Computed values

HSEsol predicts that a (110) film of cobalt zinc silicide Co2ZnSi (about 11 Å thick (on the ordered crystal's own axes)) has a work function Φ of 4.77 eV.

HSE06 hybrid DFT gives a neutral V_{Al} center (next to 2 As and 2 P) in ordered AlP0.25As0.5Sb0.25 (space group Amm2) (32-atom cell) a computed largest energy gap near the Fermi level of 1.327 eV and a computed highest occupied to lowest unoccupied eigenvalue gap of 0.000 eV.

PBEsol+DMFT predicts that a (110)-oriented surface of intermetallic FeCo5 (space group P4/mmm) (6.9 Å film) has a largest paramagnetic-state d-shell local moment at long times of 2.598 Bohr magnetons and a highest instantaneous on-site magnetic moment of the d electrons of 2.803 Bohr magnetons.

r2SCAN meta-GGA predicts that Sn2Si7C (space group R3m) has an a-axis lattice constant of 3.866 angstrom and a c-axis length of 47.79 angstrom.

r2SCAN meta-GGA gives the (100) surface of LuCuO3 (space group Pnma) (9.1 Å film) a conduction band minimum below the vacuum level of 5.76 eV.

DFT (PBEsol) predicts that corundum-type divanadium trioxide (space group R-3c) (remark: doubtful) has an E_form of -2.40 eV per atom. In the lab, it shows a formation enthalpy of -1218.8 kJ/mol (hexagonal, 298 K).

HSE06 hybrid DFT predicts that a neutral W vacancy in B2 WMo (space group Pm-3m) (32-atom cell) has a N(E) within ~0.4 eV of EF of 0.437 states/eV per atom.

PET-OMat-S (machine-learned potential) predicts that the lanthanum palladium nickel antimonide La2PdNiSb2 (space group P-6m2) has an E_form of -0.99 eV per atom.

DFT (PBEsol) predicts that a (11-20)-oriented surface of ordered CdS0.2Te0.8 (space group R3m) (9.0 Å film) has an ionization potential (IP) of 5.40 eV.

DFT (PBEsol) predicts that intermetallic Mg2NiAu4 (space group I4/mmm) has a N(E) within ~0.4 eV of EF of 0.317 states/eV per atom.

PET-OMAD-S (machine-learned potential) gives intermetallic RuRh2Pt6 (space group C2/m) (remark: without LO-TO splitting) a highest-frequency Γ mode without LO–TO splitting of 206 cm-1.

DFT (PBEsol) gives a (0001)-oriented surface of scandium aluminum silicide ScAl2Si2 (space group P-3m1) (18.5 Å film) a surface energy γ of 1.10 J/m².

DFT (PBEsol) gives a neutral V_{Ta} center (site 1 of 3) in ordered Ta1.5Nb0.5TiC3 (space group P3m1) (48-atom cell, from the pure elements) a defect formation enthalpy ΔHf of 4.82 eV.

MS1 predicts that a neutral V_{Ba} center in cubic barium silicide (48-atom cell, Ba-rich) (remark: doubtful: it includes the strain energy of another functional's geometry) has a defect formation enthalpy ΔHf of 3.04 eV.

r2SCAN+SOC predicts that the (101) surface of BaAg4Zn4 (space group I4/m) (8.1 Å film) (remark: doubtful: it includes the strain energy of another functional's geometry) has a surface energy γ of 0.85 J/m².

HISS predicts that a (001) film of intermetallic ScNiAl2 (about 13 Å thick, with Sn for the outermost Al) has a work function Φ of 4.77 eV.

r2SCAN meta-GGA predicts that MgY2ScC (space group P4/mmm) has a N(E) within ~0.4 eV of EF of 0.830 states/eV per atom.

optPBE-vdW gives Rb2CuF5 (space group P4/mmm) a maximum site-projected spin moment of 0.898 Bohr magnetons.

rVV10 gives a sheet of sodium hexachlorozirconate(IV) (space group R-3) (2 layers) a conduction band minimum below the vacuum level of 4.52 eV.

r2SCAN+rVV10 predicts that a neutral S vacancy (next to 1 Re and 2 Ta) in a sheet of TaMoReS6 (27-atom cell) has a conduction band minimum below the vacuum level of 4.78 eV.

v2-sregTM gives a neutral V_{Te} center (next to 3 Pb and 3 Sn) in lead cadmium tin telluride Pb3CdSn2Te6 (space group Pm) (24-atom cell) a N(E) within ~0.4 eV of EF of 0.178 states/eV per atom.

r2SCAN+rVV10 gives a Nb_{Sb} center (site 2 of 2) in trigonal GST147 (1 in 16) a substitution energy E_sub of -0.27 eV.

DFT (PBEsol) gives the calcium tin oxide Ca6Sn2O (space group P-3m1) a lowest zone-centre optic mode frequency (negative when imaginary) of 51.84 cm-1.

r2SCAN meta-GGA gives the lanthanum uranium arsenide La3UAs4 (space group Pm-3m) (remark: doubtful) a highest Γ-point phonon frequency of the simulation cell of 163.3 cm-1.

r2SCAN meta-GGA gives a (100)-oriented surface of intermetallic TaW2 (space group C2/m) (9.6 Å film) a mean NN distance of 2.685 angstrom, a vertical distance between the film's topmost and bottommost nuclei of 7.889 angstrom and a minimum nearest-neighbour distance of 2.606 angstrom.

DFT (PBEsol) gives ordered Li2BeSn0.75Ge0.25 (space group P-43m) a ΔH_mix relative to Li2BeSn (F-43m) and Li2BeGe (F-43m) of 7.366 meV per atom.

r2SCAN meta-GGA predicts that the zirconium zinc nitride Zr6ZnN (space group P-1) has a N(E) within ~0.4 eV of EF of 0.769 states/eV per atom.

HISS+SOC gives a (100)-oriented surface of lutetium bismuth oxide LuBiO3 (space group Pnma) (12.2 Å film) a computed lowest direct band-gap energy E_dir of 3.719 eV.

r2SCAN meta-GGA gives a (101)-oriented surface of intermetallic Ta4FeZn (space group P4/mcc) (5.8 Å film) a computed band gap Eg of 0.00 eV.

r2SCAN+D3(BJ)-ATM+SOC predicts that a Sn_{Si} center (site 4 of 5) in Ge2Si5C (space group Cm) (1 in 30) (remark: doubtful: it includes the strain energy of another functional's geometry) has a substitution energy E_sub of 0.15 eV.

HSE12 predicts that intermetallic BaCu2Al3 (space group Cmcm) has a N(E) within ~0.4 eV of EF of 0.199 states/eV per atom.

MGGAC predicts that a neutral V_{Br} center (4-fold site) in ordered K0.5Li0.5Br (space group Cmcm) (32-atom cell) has a net spin magnetization integrated over the cell of 1 Bohr magnetons and a maximum site-projected spin moment of 0.008 Bohr magnetons.